Calculated properties

compound; symmetry; theory; formation enthalpy [eV per atom]; expt.
Li2MnZnP2; P4/nmm; r²SCAN+rVV10; -0.67; -
La2RhRuI2; P-3m1; vdW-DF-cx; -0.87; -
MnFe2NiB2; Fmm2; DFT (r2SCAN); -0.26; -
Cs5Zr2I2F11; I4/mmm; DFT (r2SCAN); -3.31; -
PdRh2TiTe6; P-31c; DFT (r2SCAN); -0.52; -
K2Mg2(CO3)3; R32; r²SCAN+rVV10; -2.12; -
BaNi2F7; R-3m; r²SCAN+U; -2.71; -
rubidium hexafluorosilicate; Fm-3m; DFT (r2SCAN); -3.42; formation enthalpy -2838 kJ/mol (single crystal, 298 K)
elpasolite Cs2KCeF6; -; DFT (r2SCAN); -3.52; -
Cs2PdBi2; Cmcm; hybrid DFT (HSE06); -0.51; -
Cd2Mn3Fe2S8; Cm; r²SCAN+rVV10; -0.78; -
gold(I,III) chloride; P-1; r²SCAN+D4; -0.42; -
Ti4H3; Pm-3m; DFT (PBE); -0.26; -
double perovskite Pb2MgTeO6; R-3; DFT (r2SCAN); -1.64; -
Cs2AgCrI6; P-3m1; r²SCAN+rVV10; -1.04; -
TiWB2; I41md; DFT (r2SCAN); -0.81; -